DFT results

Formula; Symmetry; System; Method; Remark; Result
cubic gallium arsenide; -; As antisite on the Ga site adjacent to a vacant Ga site, total magnetic moment 0 μB for q = -1 and 1 μB for q = -2; HISS; this method missed its lab check; "transition level above valence band (-1/-2) 1.46 eV; transition level below conduction band (-1/-2) 0.26 eV"
HZO; #7; substitutional Ti impurity at the Hf site adjacent to a H interstitial defect, polar orthorhombic phase, Hf and Zr in alternate (001) planes, charge -3, spin 1, about C1 symmetry, nucleus: O with 1 Hf at 2.00 Å, 1 Zr at 2.08 Å and 1 Ti at 2.22 Å, 2.22 Å from the atom with the most spin; PBEsol on HSE06 geometries; -; "isotropic ¹⁷O hyperfine coupling a 1.55 MHz; axial ¹⁷O hyperfine coupling b (A∥ = a + 2b) -0.87 MHz; quadrupole coupling eQVzz/h of ¹⁷O 1.18 MHz; net spin on the atom (in its Voronoi cell) 0.036 electrons"
a-InGaO (In:Ga = 1:5); -; "Ga atom (with a share of the trapped electrons; neighbours O at 1.87, 1.88 and 1.93 Å; nearest metal Ga at 2.41 Å; 3.5 Å from the defect) at interstitial H (charge -1; as a hydroxyl; nearest metals Ga at 2.3 Å, Ga at 2.5 Å, Ga at 2.6 Å, Ga at 2.7 Å and Ga at 2.9 Å)"; LAK ΔSCF on r2SCAN geometries; "not checked against measurements; a learned potential made the glass; metals trap two of the electrons, and in HSE06 such forms are almost never as stable as charge +1; includes a lasting rearrangement of the glass; without the cell's charged background, about 0.2 eV higher per unit of positive charge"; core-level Ga 2p binding-energy shift (relative to its element's mean in the defect-free film) -0.85 eV
hexagonal lanthanum oxide; -; substitutional Al impurity at the La site adjacent to a substitutional Hf impurity at the La site, charge +1, C1 but nearly Cs symmetry, atom: the defect's Al, with 4 O as neighbours; r2SCAN meta-GGA; -; "single-atom (Einstein) wavenumber (stiffest axis, with all other atoms held) 526 cm-1; single-atom (Einstein) wavenumber (middle axis, with all other atoms held) 479 cm-1; single-atom (Einstein) wavenumber (softest axis, with all other atoms held) 443 cm-1"
Ga vacancy near the interface of coherently strained Al₀.₂₅Ga₀.₇₅N on GaN(0001); -; 1.0 Å into the GaN from interface 1 (Ga-face (0001) GaN against Al₀.₂₅Ga₀.₇₅N), site bonded to 4 N; HISS; "one site in one model; the defect moves or rebonds away from this site; the same calculation in HSE06 missed its lab check"; transition level above valence band of GaN (+3/0) 1.00 eV
TaF5 adsorbed on Si-terminated TaSi2(10-12) precovered with 6.5 I per nm²; -; 1.53 nm² cell; optB88-vdW//rev-vdW-DF2; "the same calculation in rev-vdW-DF2 missed its lab check on clean surfaces; the surface itself rearranges; an adsorbed state may be short-lived; the search may have missed a lower arrangement of the layer; it binds differently on the clean surface"; change in adsorption energy from the clean surface (positive if weaker) 0.25 eV
bixbyite indium oxide; -; substitutional Mg impurity at the In site adjacent to a substitutional Ti impurity at the In site, charge +1, spin 1/2, on the In site with 6 O at a mean 2.18 Å and the In site with 6 O at a mean 2.19 Å, about C1 symmetry, nucleus: Mg with 6 O at 2.07 to 2.48 Å, part of the defect, 2.48 Å from the atom with the most spin; DD-PBE0 on HSE06 geometries; a lower, rearranged state exists; "quadrupole coupling eQVzz/h of ²⁵Mg 7.57 MHz; net spin on the atom (in its Voronoi cell) -0.002 electrons"
amorphous In-Ga-Zn oxide (In:Ga:Zn = 5:1:6); -; In atom (bonded to 5 O at 2.04 to 2.17 Å), defect-free, quenched sample 6; r2SCAN with semicore states; "such values missed their lab check, which had only other elements; a learned potential made the glass"; quadrupole coupling C_Q of ¹¹⁵In 44 MHz
amorphous In-Ga-Zn-O (In:Ga:Zn = 1:4:1); -; "O atom (bonded to 2 In and 2 Ga; to 1 In and 2 Ga without the defect; 2.62 Å from the defect) at an O vacancy with one H 2.6 Å away (charge -1; as H on metal; the missing O was bonded to 1 In and 2 Ga; the metals nearest to the vacant site are Ga at 1.4 Å, In at 1.9 Å, Ga at 2.1 Å, Zn at 3.1 Å and Ga at 3.4 Å)"; HSE06 on r2SCAN geometries; "such values missed their lab check; a learned potential made the glass; metals trap two of the electrons, and in HSE06 such forms are almost never as stable as charge +1"; quadrupole coupling C_Q of ¹⁷O 4.05 MHz
MFM capacitor at V = 0 (film: Pca21 Hf₀.₅Zr₀.₅O₂ (001), both electrodes: TaN (111) with Ta termination); -; 8 cation planes thick, ordered alloy, rock-salt TaN strained to fit the film, abrupt single-domain model, polarization counted from cubic fluorite, with 1/2 O added and 1/2 H added for each outermost cation at its top interface, polarized toward the top interface; LDA on r2SCAN+rVV10 geometries; "not checked against measurements; an electrode reconstructed"; out-of-plane electric field in the film (negative if it opposes the polarization) 1.7 MV/cm
tellurantimony (antimony telluride); -; substitutional Ir impurity at the Sb site, growth conditions chosen to minimise the dopant's formation energy, chemical potentials of -1.13 eV (Ir) and -0.33 eV (Sb) referenced to the elements; r2SCAN+rVV10 with HSE06 band edges; "an unsure finite-size correction; not checked against measurements"; "formation energy with Fermi level at valence band top (charge 0) 1.03 eV; formation energy with Fermi level in mid gap 1.03 eV"
excess Ir atom in non-crystalline Si₄O₅N₂; -; charge q = -1, EF − E_VBM = Eg/2, mean of the per-cell minimum-energy sites; PBEsol on r2SCAN geometries; "not checked against measurements; a learned potential made the glass"; "solution energy (against bulk Ir) 3.10 eV; solution energy (against a free Ir atom) -5.28 eV"
hexagonal boron nitride; -; substitutional C impurity at the B site adjacent to a substitutional Si impurity at the B site, at the measured lattice, charge 0, atom: C with 3 N at 1.33 to 1.40 Å, part of the defect; PBEsol ΔSCF on r2SCAN geometries; "such values missed their lab check; less sure, as charge may have moved towards the hole"; core-level C 1s binding-energy shift (relative to C on N's site at charge -1) 7.49 eV
wurtzite AlN; P63mc; Ca on Al's site next to Mg on Al's site, charge 0, spin 1, about Cs symmetry, nucleus: Mg with 4 N at 2.00 to 2.06 Å, part of the defect, 3.3 Å from the atom with the most spin; PBEsol on HSE06 geometries; the ground state is unsure; "quadrupole coupling eQVzz/h of ²⁵Mg 7.12 MHz; net spin on the atom (in its Voronoi cell) 0.002 electrons"
clean C54 TiSi₂(001) surface; -; "surface Ti atom (bonded to 7 Si, and to N of the adsorbate; 0.2 Å above the adsorbate-free surface's top heavy atom) beside intact adsorbed ZrCp(NMe2)3, adsorbate coverage of 0.64 per nm²"; PBEsol ΔSCF on r2SCAN+rVV10 geometries; "its lab check passed, but had no case like this; the thin slab distorts; the surface is metastable, as it has a lower form; its calibration, in a metal, may not carry over; at best metastable, as a reacted form is lower"; core-level Ti 2p3/2 binding energy (from the Fermi level, calibrated to one measured line) 454.08 eV
the reaction SiH3CH3* → SiH2CH3* + H* on Si-terminated NbSi2(10-12) precovered with 16.3 F per nm²; -; 1.53 nm² cell; harmonic transition-state theory on RPBE//rev-vdW-DF2; "the layer has a lower arrangement that the search missed; the surface itself rearranges; the layer rearranges into a higher form than its reference, and a lower one may exist; may include a further rebuilding of the surface"; log10 of the reaction probability per collision from the gas (300 °C, if the layer doesn't block it) -24.9
bare, unpassivated (1̄11) surface of the monoclinic polymorph of HfO₂; -; "surface Hf atom (bonded to 6 O, and to S of the adsorbate; 1.3 Å below the adsorbate-free surface's top heavy atom) beside reacted MeSH (split into CH3S (on Hf) and H (on O)), adsorbate coverage of 0.76 per nm²"; r2SCAN ΔSCF on r2SCAN+rVV10 geometries; "its lab check passed, but had no case like this; its calibration, in a metal, may not carry over; other products may be lower; less sure for a transition metal in a compound"; core-level Hf 4f7/2 binding energy (from the vacuum level of the adsorbate-free surface, calibrated to one measured line) 21.44 eV
otherwise clean InN(101̄0) surface; -; reaction CH3* + H* → CH4(g) (recombinative desorption) at two bonded surface atoms (In-CH3 and N-H), periodic surface cell, 1.61 nm²; rev-vdW-DF2//r2SCAN+rVV10; r2SCAN+rVV10 missed its lab check on barriers; "activation barrier 2.29 eV; reverse barrier (from the adsorbed products) 1.04 eV"
the reaction CH3OH* → CH2OH* + H* on Ir(100); -; -; r2SCAN+rVV10//rev-vdW-DF2; the same calculation in rev-vdW-DF2 missed its lab check; "activation barrier from the adsorbed reactant 0.48 eV; energy of the transition state relative to the gas-phase reactant -0.45 eV"
4H-silicon carbide; #186; substitutional S impurity at the C site adjacent to a F interstitial defect, 4H polytype, charge +1, on the C site with 4 Si at 1.88 to 1.90 Å, atom: F with 3 Si at 1.91 to 1.93 Å, 1 S at 2.23 Å and 5 C at 2.29 to 2.35 Å, part of the defect; HSE06 ΔSCF on r2SCAN geometries; such values missed their lab check, which had only other elements; core-level F 1s binding-energy shift (relative to F on C's site at charge +1) -2.11 eV
adsorbed layer of NO on Al-terminated NiAl(100); -; cell cross-section 1.0 nm^2; RPBE//rev-vdW-DF2; "not checked against measurements; at best metastable in rev-vdW-DF2; lies above a mixture of thinner and denser layers in rev-vdW-DF2"; mean adsorption energy per adsorbate (negative if bound) (10.0 per nm²) -2.39 eV
amorphous In-Ga-Zn-O (In:Ga:Zn = 2:1:3); -; "Zn atom (bonded to 5 O; 2.55 Å from the defect) at interstitial H (charge -1; as H on metal; nearest metals In at 1.9 Å, In at 2.5 Å, In at 2.5 Å, Zn at 2.5 Å and Ga at 2.7 Å)"; r2SCAN meta-GGA; "such values missed their lab check; a learned potential made the glass; usually not the lowest form at this charge"; "quadrupole coupling C_Q of ⁶⁷Zn -27.4 MHz; field-gradient asymmetry η 0.40"
SnO₂ (tetragonal, P42/mnm) with 4.17% Se occupancy of the Sn site (1.1×10²¹ cm⁻³); -; periodic array of neutral dopants, at the undoped r2SCAN lattice, site symmetry mmm; r2SCAN meta-GGA; not checked against measurements; "mean nearest-neighbor distance of Se 2.041 Å; shortest nearest-neighbor distance of Se 2.034 Å; longest nearest-neighbor distance of Se 2.044 Å; displacement of Se from the lattice site 0.00 Å; mean nearest-neighbor distance of the replaced atom in the undoped host 2.064 Å"
Zn(C₂H₅)₂* dissociation to Zn(C₂H₅)* + C₂H₅* on C₂H₅-precovered Rh(111) (5.0 C₂H₅ nm⁻²); -; cell cross-section 1.01 nm^2; harmonic transition-state theory on optB88-vdW//rev-vdW-DF2; "the same calculation in rev-vdW-DF2 missed its lab check on clean surfaces' barriers; the saddle has no imaginary mode on a rigid slab; getting through the layer probably has a higher barrier; the saddle is mainly another motion than the bond's breaking; may be too fast, as any rise to the separated fragments isn't counted"; log10 of the reaction probability per collision from the gas (300 °C, if the layer doesn't block it) -2.1
gas-phase protolysis Mo((CH3)3CN)2Cl2 + HI → Mo((CH3)3CN)2ClI + HCl; -; -; ωB97X-D3(BJ); -; "reaction entropy at 298 K and 1 bar -0.8 J/(mol K); zero-point contribution to the reaction enthalpy 2.4 kJ/mol"
amorphous In-Ga-Zn-O (In:Ga:Zn = 5:1:3); -; "O atom (bonded to 3 In and 1 Zn; 3.70 Å from the defect) at an O vacancy holding one H (charge -1; as H on metal; the missing O was bonded to 4 In; nearest metals In at 1.8 Å, In at 1.9 Å, In at 2.1 Å, In at 2.8 Å and Ga at 3.7 Å)"; LAK on r2SCAN geometries; "such values missed their lab check; a learned potential made the glass; it may ionize in a larger cell; metals trap two of the electrons, and in HSE06 such forms are almost never as stable as charge +1"; quadrupole coupling C_Q of ¹⁷O -0.88 MHz
N-Si2 dangling bond near the polar GaN/Si₃N₄ interfaces; -; 2.7 Å into the amorphous Si3N4 from interface 1, the Ga face, (0001), of GaN against Si3N4, total charge 0, reaction: N-H + H′2 → N-H′ + HH′; HSE06 hybrid DFT; "one path at one site in one model; only one step of a longer route, starting from an intermediate; not checked against measurements"; reaction energy (final less initial state) 0.00 eV
zinc-blende SiGe; F-43m; Mn on Si's site, an ordered alloy, charge +1, spin 1, about Td symmetry, nucleus: Si with 4 Ge at 2.40 Å, 7.86 Å from the atom with the most spin, mean of 12 alike; r2SCAN on HSE06 geometries; "may be spin-contaminated; the isotropic part lacks core polarization"; "isotropic ²⁹Si hyperfine coupling a 1.46 MHz; axial ²⁹Si hyperfine coupling b (A∥ = a + 2b) 0.80 MHz"
adsorbate-free Ta(110); -; "reaction SiH3* → SiH2* + H* (further dissociation; following SiH4 → SiH3* + H*; the grafted Si is bonded to three Ta of the surface), periodic surface cell, 1.23 nm²"; r2SCAN+rVV10; -; "Si-H distance at the transition state (a bond that the reaction breaks) 1.69 Å; lower bound on the transition state's imaginary frequency 358 cm-1"
an α-In2Se3-type monolayer of Ga2Te3; -; lowest form kept from a search in a 2×2 cell, on the polar form's lattice, space group P1; r2SCAN+rVV10; "not checked against measurements; the polar form is unstable; only roughly relaxed, and may have returned to the polar or another known form"; "magnitude of the electrostatic potential step across it 0.08 V; thickness between its outer atomic planes 8.08 Å"
gas-phase silylation Sc(acac)3 + SiH4 → Sc(SiH3)(acac)2 + Hacac; -; Hacac: acetylacetone (enol), acac: acetylacetonate; transition-state theory with Eckart tunneling on PW6B95-D3(BJ)//ωB97X-D3(BJ); not checked against measurements; "log10 of the rate constant in cm³ molecule⁻¹ s⁻¹ (100 °C, high-pressure limit) -42.5; log10 of the rate constant in cm³ molecule⁻¹ s⁻¹ (200 °C, high-pressure limit) -36.4; log10 of the rate constant in cm³ molecule⁻¹ s⁻¹ (300 °C, high-pressure limit) -32.4; log10 of the rate constant in cm³ molecule⁻¹ s⁻¹ (400 °C, high-pressure limit) -29.6"
amorphous In-Ga-Zn oxide (In:Ga:Zn = 1:2:1); -; "O atom (bonded to 2 Ga and 1 Zn; 2.48 Å from the defect) at interstitial H (charge -1; as a hydroxyl; nearest metals Ga at 2.3 Å, Ga at 2.4 Å, In at 2.5 Å, Ga at 2.6 Å and In at 2.9 Å)"; r2SCAN meta-GGA; "not checked against measurements; a learned potential made the glass; metals trap two of the electrons, and in HSE06 such forms are almost never as stable as charge +1; includes a lasting rearrangement of the glass; without the cell's charged background, about 0.2 eV higher per unit of positive charge; with the core hole its sign may differ"; "initial-state O 1s binding-energy shift (relative to its element's mean in the defect-free film) 0.27 eV; initial-state O 1s binding-energy shift (relative to the same atom without the defect) 0.14 eV"